compound	space group	system	method	remark	surface energy per unit area [J m⁻²]
Gd1 Mn1 Sc22 Se24 Te12 (010)	#25	-	r2SCAN+rVV10	-	0.49
Bi1 Ca1 Pt1 (331)	#216	-	r2SCAN+rVV10	-	0.95
Zn10PdO12	C2/m	(20-1) surface	r2SCAN	-	1.08
B3 C1 Sc2 (112)	#44	-	r2SCAN	-	1.87
ordered Zr0.5Ti0.5Co2 (311)	#216	-	r2SCAN	-	2.43
Gd12CuIn3O24	R-3	(0001) surface	r2SCAN	may be polar	1.22
BaCa2H6	P-62m	(10-12) surface	r2SCAN	-	0.48
RbBa7Sc4Nb4O24	Cm	(001) surface	r2SCAN	may be polar	1.00
Ba6 F42 K1 Si6 Ta1 (41-50)	#148	-	r2SCAN	-	0.28
Pu2C3-type dilanthanum tricarbide (321)	-	-	r2SCAN	perhaps lowered by a distortion	0.89
Mo1 N2 Na1 (10-11)	#194	-	r2SCAN	-	0.77
Cs1 Pt4 Si4 (130)	#87	-	r2SCAN	-	0.85
Bi2 O6 Y1 (102)	#139	-	r2SCAN+rVV10	-	0.90
In3AsSe3	Cm	(010) surface	r2SCAN	-	0.42
Be1 P1 Tb1 (11-24)	#194	-	r2SCAN	-	1.44
Ag1 Au2 In1 O6 Sc2 (113)	#12	-	r2SCAN	-	0.81
K1 O12 Rb1 Ta2 Te2 (011)	#44	-	r2SCAN	may be polar	1.50
Hf1 Li2 Rb2 Te4 (010)	#21	-	r2SCAN+rVV10	-	0.28
Bi1 O3 Sb1 (001)	#33	-	r2SCAN	may be polar	0.29
TlAg12Ga5B6O24	C2	(301) surface	r2SCAN	-	0.56
Cu4 Mg1 Sc5 (130)	#83	-	r2SCAN	-	1.48
Au2 Cu1 Ti3 (021)	#51	-	r2SCAN	-	1.72
Co2 P1 Si1 (011)	#14	no spin	r2SCAN	-	2.23
Ag2CdSnSe4	Pc	(10-1) surface	r2SCAN+rVV10	-	0.42
Ga2 Ge2 O1 Sr2 (10-14)	#194	-	r2SCAN+rVV10	-	1.09
B3 V1 (10-13)	#194	-	r2SCAN	-	2.98
C27 W26 (011)	#38	-	r2SCAN	-	3.34
Mg2ThS4	Pnma	(101) surface	r2SCAN	-	0.65
K2 Pb2 Te3 (100)	#199	-	r2SCAN+rVV10	-	0.33
Ba2ZnS3	Pnma	(102) surface	r2SCAN	-	0.61
LiCuGaAlS4	I-4	(110) surface	r2SCAN+rVV10	-	0.75
Co3Be2Al	P-3m1	(01-12) surface, no spin	r2SCAN	-	2.88